Calculated properties

According to HSE06, 36H-SiC [P3m1] (+4.5% shear strain between [0001] and [11-20]) (remark: doubtful: the result may have an error that comes from the set-up or the analysis) has a reciprocal of the direction-averaged inverse hole effective mass of 1.029 m0. Measurements on unstrained SiC (phase not stated) find a hole mass of 1 m_e.

According to GGA-PBEsol, Na2AuGaF6 [C2/m] (+1% biaxial strain in the (100) plane) (remark: doubtful) has a reciprocal of the direction-averaged inverse hole effective mass of 4.973 m0.

According to r2SCAN+D3(BJ), BiTeF [P63mc] has a reciprocal of the direction-averaged inverse hole effective mass of 0.432 m0, a G_Hill of 10.45 GPa, a Young's modulus (Voigt–Reuss–Hill average) of 28.43 GPa, an elastic constant C11 of 78.06 GPa and an elastic constant C12 of 28.75 GPa.

At the OFR2 level, AgNCO [R3m] shows a reciprocal of the direction-averaged inverse hole effective mass of 1.165 m0.

According to r²SCAN, CsMg3ZnPAs2 [Pmm2] (-1.5% biaxial strain in the (010) plane) has a reciprocal of the direction-averaged inverse hole effective mass of 0.443 m0, a median ħω of optical transitions of 4.455 eV, a strain-induced change in total energy of 3.105 meV/atom and a half-trace of the in-plane stress tensor (compression negative) of -1.284 GPa.

At the optB86b-vdW level, PbSnS2 [Amm2] (remark: doubtful) shows a reciprocal of the direction-averaged inverse hole effective mass of 0.215 m0.

According to GLLB-SC, LiAg2TaSe4 [I-4] (-4.5% uniaxial strain along [100]) (remark: doubtful) has a reciprocal of the direction-averaged inverse hole effective mass of 1.337 m0.

According to LDA, Cs6RbKCu4P4 [Cm] has a reciprocal of the direction-averaged inverse hole effective mass of 1.036 m0.

According to r²SCAN, RbAlSe2O8 [P-3m1] (at 16 GPa) (remark: doubtful) has a reciprocal of the direction-averaged inverse hole effective mass of 2.204 m0.

According to LDA, CdB2O4 [I4/m] (-3.6% uniaxial strain along [001]) has a reciprocal of the direction-averaged inverse hole effective mass of 1.415 m0, a strain-induced change in total energy of 17.14 meV/atom and an applied uniaxial stress (σ > 0 for tension) of -16.22 GPa.

At the GGA-PBEsol level, BaIn2B2O7 [Cmcm] (on the lattice of BaGa2B2O7) (remark: doubtful) shows a reciprocal of the direction-averaged inverse hole effective mass of 3.007 m0.

At the rVV10 level, C2H2Cl4 [P21/c] shows a reciprocal of the direction-averaged inverse hole effective mass of 2.944 m0.

At the rev-vdW-DF2 level, Sn3Br4I2 [P-3m1] (+2% biaxial strain in the (0001) plane, other dimensions held) (remark: doubtful) shows a reciprocal of the direction-averaged inverse hole effective mass of 1.161 m0.

At the r²SCAN level, Cs2PtSb2 [Cmcm] (remark: doubtful) shows a reciprocal of the direction-averaged inverse hole effective mass of 1.559 m0.

According to r²SCAN, CaCdPH [P63mc] has a reciprocal of the direction-averaged inverse hole effective mass of 0.651 m0.

According to r²SCAN, KRhSe2 [R-3m] (-2% uniaxial strain along [0001]) has a reciprocal of the direction-averaged inverse hole effective mass of 1.209 m0, a strain-induced change in total energy of 1.829 meV/atom and an applied uniaxial stress (σ > 0 for tension) of -1.185 GPa.

At the optB88-vdW level, Ba2ZnS3 [Pnma] (+0.8% biaxial strain in the (001) plane) shows a reciprocal of the direction-averaged inverse hole effective mass of 0.692 m0.

According to r2SCAN+rVV10, FeP4 [C2221] (remark: doubtful) has a reciprocal of the direction-averaged inverse hole effective mass of 0.865 m0.

According to SCAN, CaSnC2O6 [R-3] (remark: doubtful) has a reciprocal of the direction-averaged inverse hole effective mass of 2.532 m0.

According to r2SCAN+D3(BJ), Ti2F3Br3 [Amm2] (remark: doubtful) has a reciprocal of the direction-averaged inverse hole effective mass of 1.337 m0.

At the r²SCAN level, MgTl2Se4 [P-42m] shows a reciprocal of the direction-averaged inverse hole effective mass of 0.248 m0.

At the mBEEF level, scheelite-type BaWO4 [I41/a] (+6.75% shear strain between [001] and [110]) (remark: doubtful) shows a reciprocal of the direction-averaged inverse hole effective mass of 3.394 m0.

According to rev-vdW-DF2, Mg2CdI6 [C2/m] (at 4 GPa) has a reciprocal of the direction-averaged inverse hole effective mass of 0.778 m0.

At the SG4 level, CaSnTeO6 [P312] shows a reciprocal of the direction-averaged inverse hole effective mass of 3.572 m0.